Task: estimate the r²SCAN molecular dynamics result for one impact of a neutral 50 eV Ar atom on clean monoclinic HfO2(-111) surface (incident 30° off normal, on a line 0.55 Å from Hf 1.2 Å below the top and 1.68 Å from O 0.6 Å below the top, slab at 0 K, depth measured down from the highest host atom, negative above it) (remark: one trajectory, not a mean).
Answer: projectile–nearest-atom separation at 24.9 fs 1.48 Å, projectile–nearest-atom separation at 31.4 fs 1.99 Å, projectile–nearest-atom separation at 37.6 fs 2.36 Å, projectile–nearest-atom separation at 43.7 fs 2.72 Å, projectile–nearest-atom separation at 55.8 fs 3.23 Å and projectile–nearest-atom separation at 61.8 fs 3.49 Å

Task: estimate the r²SCAN molecular dynamics result for one impact of a neutral 25 eV Ar atom on Si(100)-(2×1), with one H on each dimer atom, after 3.4 exchanges per nm² of H for F (incident along the normal, on a line that passes 1.44 Å from F 1.5 Å above the top and 1.75 Å from Si at the top, slab at 0 K, depths below the host's highest atom, negative above it) (remark: one trajectory, not a mean).
Answer: projectile–nearest-atom separation at 39 fs 2.06 Å, projectile–nearest-atom separation at 46.4 fs 1.83 Å, projectile–nearest-atom separation at 79.4 fs 2.14 Å, projectile–nearest-atom separation at 143.9 fs 2.61 Å, projectile–nearest-atom separation at 190.4 fs 2.74 Å and projectile–nearest-atom separation at 244.4 fs 3.43 Å

Q: What does r²SCAN molecular dynamics give for one impact of a neutral 50 eV Ar atom on α-cristobalite SiO2(101) surface carrying 4.9 OCH3 per nm² (impact along the surface normal, b = 2.00 Å relative to H 1.9 Å above the top and b = 1.51 Å relative to H 0.6 Å above the top, slab at 0 K, depths from the host's highest atom, sign negative above it) (remark: one trajectory, not a mean)?
A: The projectile–nearest-atom separation at 26.2 fs is 1.83 Å, the projectile–nearest-atom separation at 30.6 fs is 2.05 Å, the projectile–nearest-atom separation at 49 fs is 2.15 Å, the projectile–nearest-atom separation at 68.4 fs is 1.47 Å, the projectile–nearest-atom separation at 117.7 fs is 2.27 Å and the projectile–nearest-atom separation at 253.4 fs is 2.66 Å.